Zn$_6$S$_5$Te in #5, (100) surface, 17.4 Å film; PBEsol; electron affinity: 3.8 eV
Ga2AlB2P5 in Cm, (010) surface, 3.5 Å film; MS1; ionization potential: 5.8 eV
Ga$_4$Zn$_3$La$_2$Mg in #21, Sn-for-Ga substitution (Sn$_\text{Ga}$) (site 2 of 3), 1 in 12; PET-MAD-S 1.6 (machine-learned potential); substitution energy: 0.2 eV
HgZn2SSe2 in P3m1, Ga substituting for Hg, 1 in 4; HSE06 (remark: doubtful: it includes the strain energy of another functional's geometry); substitution energy: 0.1 eV
Al$_{12}$W in #204, Cu-for-Al substitution (Cu$_\text{Al}$), 1 in 48; r2SCAN+SOC; density of states within about 0.4 eV of the Fermi level: 0.354 states/eV per atom
AlGa$_5$N$_5$P in #8, C-for-N substitution (C$_\text{N}$) (site 4 of 5), 10% C; mBJ; calculated widest gap near the Fermi level: 1.203 eV; calculated gap between filled and empty levels: 0.000 eV
Ni3Cu4 in C2/m, (001) surface, 15.6 Å film; r2SCAN+rVV10; work function: 4.5 eV
AuIn$_3$Sn$_2$S$_8$ in #160, neutral Sn vacancy (V$_\text{Sn}$) (4-fold site), 28-atom cell, from the pure elements; r2SCAN; defect formation energy: 0.5 eV
Mg$_5$SSe$_4$ in #82; PET-MAD-S 1.6 (machine-learned potential); shear modulus (Hill average): 18.07 GPa; Young's modulus (Hill average): 48.29 GPa; elastic constant C11: 68.64 GPa; elastic constant C12: 36.29 GPa; elastic constant C13: 42.41 GPa; elastic constant C33: 62.59 GPa
MnWTa$_2$ in #123; vdW-DF-cx; density of states within about 0.2 eV of the Fermi level: 0.581 states/eV per atom; mean Fermi velocity: 5.028 10⁵ m/s
SnRhRuY in #216, (110) surface, 9.2 Å film; r2SCAN; mean distance to the nearest neighbour: 2.770 Å; distance between the film's outermost nuclei: 7.367 Å; shortest distance between two atoms: 2.702 Å
Si$_2$CGe in #42, (100) surface, 12.2 Å film; r2SCAN; ionization potential: 5.0 eV
triclinic F1 In1 O3 Se1(001) surface in No. 2, film 13.0 angstroms in thickness; PBEsol; calculated smallest direct gap: 3.575 eV
FeCuBr$_2$I$_2$ in #1, S-for-I substitution (S$_\text{I}$) (site 1 of 2), 1 in 8; GAM; net spin moment of the cell: 0.999 μB; largest spin moment on one atom: 3.609 μB
Cr$_4$W in #87, neutral H in an interstitial position (H$_\text{i}$), 25-atom cell, W-rich; PBEsol; defect formation energy: 0.3 eV
Ni$_2$PdFe$_2$Mn, (110)-oriented film, about 7 Å thick, with Re for the outermost Mn; PBEsol; net moment: 1.2 μB per atom
Pb$_3$Yb, (111)-oriented film, about 8 Å thick, with Sn for the outermost Pb; r2SCAN; work function: 3.8 eV
C15 Co$_2$Yb, neutral Yb vacancy (V$_\text{Yb}$), 24-atom cell, Co-rich; PBEsol (remark: doubtful); defect formation energy: 1.9 eV
Cu$_2$AgMg in #139, (100) surface, 9.6 Å film; r2SCAN+SOC; surface energy: 1.2 J/m²
Nb$_2$AlLuO$_8$ in #1, neutral Nb vacancy (V$_\text{Nb}$) (5-fold site), 36-atom cell; HSE06; calculated widest gap near the Fermi level: 2.677 eV; calculated gap between filled and empty levels: 2.677 eV; net spin moment of the cell: 5 μB; largest spin moment on one atom: 1.399 μB
V$_2$WTaS$_8$ in #187; LDA; density of states within about 0.4 eV of the Fermi level: 0.515 states/eV per atom; spin polarisation near the Fermi level: -5.42 %; largest spin moment on one atom: 0.501 μB
Ga$_2$Cu$_2$Y in #129; r2SCAN; calculated band gap: 0.0 eV
AlCoY$_2$ in #123, (110) surface, 7.2 Å film; r2SCAN; density of states within about 0.2 eV of the Fermi level: 0.734 states/eV per atom; spin polarisation near the Fermi level: -2.84 %; largest spin moment on one atom: 1.683 μB
Y4Ga2O in I4/mmm, (100) surface, 6.7 Å film; LDA; work function: 3.0 eV
Ga$_4$Ti$_2$Dy in #139; r2SCAN; density of states within about 0.4 eV of the Fermi level: 0.816 states/eV per atom; spin polarisation near the Fermi level: -37.87 %; largest spin moment on one atom: 4.812 μB
AlBaGeF in #129, neutral Cu in an interstitial position (Cu$_\text{i}$), 32-atom cell; r2SCAN+rVV10; calculated gap between filled and empty levels: 0.000 eV
Fe$_2$BaH$_6$ in #191, (10$\bar{1}$1) surface, 9.2 Å film; HSE06 (remark: doubtful: it includes the strain energy of another functional's geometry); surface energy: 0.5 J/m²
Pb3S2Te in C2/c; r2SCAN-L; calculated band gap: 0.8 eV
ZrIn$_2$Te$_3$ in #12, (010) surface, 12.8 Å film; r2SCAN; ionization potential: 4.6 eV
Sr4Ag in R-3m; r2SCAN; density of states within about 0.4 eV of the Fermi level: 1.016 states/eV per atom
Ga3PAsSb in Pm; LDA; calculated gap between filled and empty levels: 0.000 eV
zinc-blende aluminum phosphide; B3LYP+SOC; volume: 21 Å³ per atom